Ta₂Si (I4/mcm) (0.2 atomic percent excess tantalum) was studied in RPBE + transition-state theory with r²SCAN vibrations (remark: the same calculation in r2SCAN missed its lab check on diffusion in compounds; a lower path may exist), where its Ea of Ta net-transport diffusivity (not tracer) at 300 °C, ∥ c equals 2.21 eV, its log10 of the mass-transport (non-tracer) diffusion coefficient of Ta along the c axis in cm²/s at 100 °C equals -33.5, its log10 of the mass-transport (non-tracer) diffusion coefficient of Ta along the c axis in cm²/s at 300 °C equals -23.0 and its log10 of the mass-transport (non-tracer) diffusion coefficient of Ta along the c axis in cm²/s at 400 °C equals -20.2.
Within ωB97X-D3(BJ), gaseous CHFBr⁺ (singlet, cation of: bromofluoromethyl radical) is found to have a ZPVE of 0.508 eV.